First-principles data

Formula & Case & Method & Remark & Result \\
\hline
W on the Al sublattice at the Σ5 (310)[001] symmetric tilt GB of Cu3Au-type Al$_{3}$Sc & one impurity atom per 1.06 nm² & PBEsol & not checked against measurements & Rice-Wang change in the work of separation per solute atom (negative if embrittling) (solute at its most stable site on either fracture surface) 0.88 eV \\
θ-CuAl$_{2}$ (101)[010] symmetric tilt grain boundary containing interstitial C & one impurity atom per 0.92 nm² & r2SCAN & not checked against measurements; a lower structure of the clean boundary exists & Rice-Wang change in the work of separation per solute atom (negative if embrittling) (solute at its most stable site on either fracture surface) 0.53 eV; change in the work of separation per area (solute at its most stable site on either fracture surface) 0.09 J/m²; free-surface segregation energy from an interstitial site in bulk CuAl2 (negative if bound) (solute at its most stable site on either fracture surface) -0.11 eV \\
Si solute at the (20$\bar{2}$1)[1$\bar{2}$10] symmetrical tilt grain boundary in hcp Ru & one impurity atom per 0.72 nm² & RPBE & only its sign in r2SCAN was checked against measurements & Rice-Wang change in the work of separation per solute atom (negative if embrittling) (solute at its most stable site on either fracture surface) -0.78 eV \\
P substituting for Al at the Σ3 (112)[1-10] symmetric tilt grain boundary in CsCl-type NiAl & one solute atom per 0.80 nm² & r2SCAN & not checked against measurements & Rice-Wang change in the work of separation per solute atom (negative if embrittling) (solute at its most stable site on either fracture surface) -1.35 eV; change in the work of separation per area (solute at its most stable site on either fracture surface) -0.27 J/m²; free-surface segregation energy from a substitutional site in bulk NiAl (negative if bound) (solute at its most stable site on either fracture surface) -1.74 eV \\
fcc Ir symmetric tilt Σ5 (310)/[001] GB with B solute & one impurity atom per 0.94 nm² & RPBE & only its sign in r2SCAN was checked against measurements & Rice-Wang change in the work of separation per solute atom (negative if embrittling) (solute at its most stable site on either fracture surface) -0.44 eV \\
interfacial Si in the Al(111)/Ti-TiN(111) coincidence interface (Ti-terminated TiN) & area per solute 0.90 nm², supercell with 13:12 surface cells, rotation angle 16.1°, in-plane strains in TiN of -1.7% and -1.7% & RPBE & the same calculation in r2SCAN missed its lab check; an idealized interface, with no sites tried inside the TiN; the fracture surfaces are metastable; the conductor would break within itself first & Rice-Wang change in the work of separation per solute atom (negative if embrittling) (solute on the Al fracture surface) 0.31 eV \\
Cl substituted for Si at the Σ3 (112)[1$\bar{1}$0] STGB in cubic fluorite-type CoSi$_{2}$ & one impurity atom per 1.04 nm² & RPBE & not checked against measurements; the fracture surfaces are metastable & Rice-Wang change in the work of separation per solute atom (negative if embrittling) (solute left where the cleavage finds it) -2.52 eV \\
substitutional S on Al sites at the IrAl(110)/TaN(0001) interface (WC-type TaN, Ta-terminated) & area per solute 1.14 nm², supercell with 9:16 surface cells, rotation angle 5.9°, in-plane strains in TaN of -0.4% and -4.2% & r2SCAN & this method missed its lab check; an idealized interface, with no sites tried inside the TaN; the host has moments that may be an artifact; the conductor would break within itself first & Rice-Wang change in the work of separation per solute atom (negative if embrittling) (solute on the IrAl fracture surface) -1.28 eV; change in the work of separation per area (solute on the IrAl fracture surface) -0.18 J/m² \\
In at the Σ11 symmetric tilt grain boundary of bcc Mo with boundary plane (332) and tilt axis [1$\bar{1}$0] & one impurity atom per 0.93 nm² & RPBE & only its sign in r2SCAN was checked against measurements & Rice-Wang change in the work of separation per solute atom (negative if embrittling) (solute at its most stable site on either fracture surface) -1.66 eV \\
Rh(P) Σ11 (113)/[1$\bar{1}$0] symmetric tilt grain boundary, fcc Rh host with P at the boundary & one impurity atom per 0.84 nm² & RPBE & only its sign in r2SCAN was checked against measurements & Rice-Wang change in the work of separation per solute atom (negative if embrittling) (solute at its most stable site on either fracture surface) -1.48 eV \\
interfacial P in the Rh(111)/N-TiN(111) coincidence interface (N-terminated TiN) & area per solute 1.00 nm², supercell with 16:13 surface cells, rotation angle 13.9°, in-plane strains in TiN of -0.4% and -0.4% & r2SCAN & this method missed its lab check; an idealized interface, with no sites tried inside the TiN; the host has moments that may be an artifact & Rice-Wang change in the work of separation per solute atom (negative if embrittling) (solute on the Rh fracture surface) -0.88 eV; change in the work of separation per area (solute on the Rh fracture surface) -0.14 J/m² \\
Cl incorporated on an interfacial Al lattice site in a commensurate RuAl(110)/Ti(0001) heterostructure & 1 solute per 1.26 nm², 10:18 surface unit cell match, twist angle 5.3°, Ti strain -2.2% and -4.2% & RPBE & the same calculation in r2SCAN missed its lab check; an idealized interface, with no sites tried inside the Ti; the conductor would break within itself first & Rice-Wang change in the work of separation per solute atom (negative if embrittling) (solute on the Ti fracture surface) -3.38 eV \\
substitutional Ta at the Rh site of the Σ5 (310)[001] symmetric tilt grain boundary in CsCl-type RhAl & one impurity atom per 0.84 nm² & RPBE & not checked against measurements & Rice-Wang change in the work of separation per solute atom (negative if embrittling) (solute left where the cleavage finds it) 0.88 eV \\
C11b-MoSi$_{2}$ (114)[1$\bar{1}$0] STGB with interstitial N & one impurity atom per 0.81 nm² & PBEsol & not checked against measurements; the fracture surfaces are metastable & Rice-Wang change in the work of separation per solute atom (negative if embrittling) (solute at its most stable site on either fracture surface) -1.76 eV \\
copper substituted for nickel at the (011) twin boundary in MnP-structured NiSi & one impurity atom per 0.66 nm² & RPBE & not checked against measurements & Rice-Wang change in the work of separation per solute atom (negative if embrittling) (solute at its most stable site on either fracture surface) -0.15 eV \\
nitrogen at the coincidence-lattice interface between Ru(0001) and the Ta-terminated (0001) face of WC-type TaN & area per solute 1.01 nm², supercell with 16:13 surface cells, rotation angle 13.9°, in-plane strains in TaN of 2.2% and 2.2% & RPBE & the same calculation in r2SCAN missed its lab check; an idealized interface, with no sites tried inside the TaN; the conductor would break within itself first & Rice-Wang change in the work of separation per solute atom (negative if embrittling) (solute on the Ru fracture surface) -0.18 eV \\